Computed values

Fe3RuAl8 in Immm; r2SCAN; Voigt–Reuss–Hill shear modulus: 130.5 GPa; E$_{VRH}$: 311.2 GPa; maximum zone-centre phonon frequency ω$_{max}$ of the modelled cell: 478.9 cm⁻¹; E$_{mix}$ (ref. RuAl$_2$ and FeAl$_2$, both I4/mmm): 12.24 meV/atom; Hill-averaged Poisson ratio: 0.193; polycrystalline longitudinal sound velocity: 8.085 km s⁻¹